Calculated properties

amorphous In-Ga-Zn oxide (In:Ga:Zn = 2:3:1), In atom (bonded to 5 O at 2.07 to 2.34 Å), defect-free, quenched sample 8 | r²SCAN with semicore states (remark: such values missed their lab check, which had only other elements; a learned potential made the glass) | quadrupole coupling constant C_Q of ¹¹⁵In: 339 MHz
bare Mo(110), C atom (bonded to 2 H, N and C; one of 4 alike) of intact adsorbed Zr(NEtMe)4, coverage 0.65 per nm² | r²SCAN ΔSCF on r²SCAN+rVV10 geometries (remark: not checked against measurements) | core-level C 1s binding-energy shift (relative to C bonded to 2 H, N and C in gaseous Zr(NEtMe)4, after adding the adsorbate-free surface's work function): -0.53 eV | initial-state part of the C 1s shift (relative to C bonded to 2 H, N and C in gaseous Zr(NEtMe)4, after adding the adsorbate-free surface's work function): 1.93 eV | final-state (screening) part of the C 1s shift (relative to C bonded to 2 H, N and C in gaseous Zr(NEtMe)4, after adding the adsorbate-free surface's work function): -2.46 eV
thermal ALD of NiAl on Al-terminated NiAl(100) from Ni(Me-amd)2, then Al(N(CH3)2)3, then H2, doses: 10 Pa for 2 s then 100 Pa for 10 s then 100 Pa for 10 s, with 5 s purges, Me-amd: N,N'-dimethylacetamidinate | a mean-field microkinetic model on rev-vdW-DF2 (worse than guessing on published processes) (remark: this model missed its lab check; growth from the precursor alone may be false; the precursor already loosens a ligand as it lands; the model has no sink for the precursor's carbon, so any that stays limits growth; saturation is unsure, as dense layers rebuild the surface; by-products leave only because the model's crowding weakens their binding; unlimited, CVD-like growth from an endless supply of gas, off the film's composition, with solid C favoured; not yet steady) | net growth per cycle (GPC) of Al at 200 °C: 0.00 atoms/nm² | net growth per cycle (GPC) of Ni at 200 °C: 2700 atoms/nm²
alpha-quartz silica, complex formed by S incorporated on the O sublattice and an interstitial Li atom (S_O–Li_i), spin-polarized, total moment 1 μB at charge state 0 and 0 μB at charge state -1 | DD-r²SCAN (remark: one charge is never the lowest (negative U)) | charge-state transition level (-/0) referenced to the VBM: 7.42 eV | charge-state transition level (-/0) under the CBM: 3.16 eV